Computed values

When an O atom (bonded to 4 Zn; 2.83 Å from the defect) at an O vacancy holding one H (charge -1; as H on metal; the missing O was bonded to 1 In, 1 Ga and 2 Zn; nearest metals Ga at 1.9 Å, Zn at 2.1 Å, In at 2.3 Å, Ga at 2.4 Å and Zn at 2.5 Å) in melt-quenched amorphous InGaZnO4 (quench rate 270 K/ps) is calculated with HSE06 on r²SCAN geometries (remark: such values missed their lab check; a learned potential made the glass; metals trap two of the electrons, and in HSE06 such forms are almost never as stable as charge +1), the ¹⁷O quadrupole coupling constant (C_Q) is -2.00 MHz.